Computed values

In3Al4P4As3 (R3m)
functional: rMS-RPBEl
effective mass of electrons: 0.36 m_e

Be4ZnS2Se3 (Imm2)
functional: r2SCAN+D4
effective mass of electrons: 0.44 m_e

ordered Hg0.5Zn0.5Se (Pmn2_1)
functional: TASK
effective mass of electrons: 0.10 m_e

Bi2Al5AsSe3 (Pmm2)
functional: HSE12s+SOC
effective mass of electrons: 0.17 m_e

Zn3Mg3S5Se (P3m1)
functional: PBEsol
effective mass of electrons: 0.18 m_e

Pb2Sb2O4IBr (Pm)
functional: r2SCAN+rVV10
effective mass of electrons: 0.85 m_e

AlIrTaLi (F-43m)
functional: PBEsol
effective mass of electrons: 0.32 m_e

Tl2NaInF6 (I4/m)
functional: r2SCAN
effective mass of electrons: 0.54 m_e

MgBa2O2I2 (I4/mmm)
functional: PBEsol
effective mass of electrons: 0.94 m_e

TlCaSbI4Br2 (C2)
functional: TASK
effective mass of electrons: 0.97 m_e

AuK5O2Te (P4/mmm)
functional: PBEsol
effective mass of electrons: 0.93 m_e

Pd2SiGeS6 (Cm)
functional: rVV10
effective mass of electrons: 0.45 m_e